Calculated properties

At the rMS-RPBEl level, Co2Pt (P-3m1) shows a near-Fermi-level density of states (DOS, window half-width ≈ 0.2 eV) of 0.786 states/eV per atom, a mean magnitude of the group velocity on the Fermi surface of 4.133 10⁵ m/s, a spin polarization around the Fermi energy of -60.57 % and a max. atomic spin moment ms of 1.915 μB.

At the PBEsol level, HfTaC2 (R-3m) shows a near-Fermi-level density of states (DOS, window half-width ≈ 0.2 eV) of 0.280 states/eV per atom and a mean magnitude of the group velocity on the Fermi surface of 7.416 10⁵ m/s.

According to PBEsol, Au5Co (Cmmm) has a near-Fermi-level density of states (DOS, window half-width ≈ 0.2 eV) of 0.909 states/eV per atom, a spin polarization around the Fermi energy of -67.25 % and a max. atomic spin moment ms of 1.752 μB.

At the PBEsol level, CrMoCN (P3m1) (-2% biaxial strain in the (0001) plane) shows a near-Fermi-level density of states (DOS, window half-width ≈ 0.2 eV) of 0.461 states/eV per atom, a mean magnitude of the group velocity on the Fermi surface of 4.436 10⁵ m/s, a strain energy per atom of 17.42 meV atom⁻¹ and an average in-plane normal stress (+ tensile, − compressive) of -15.67 GPa.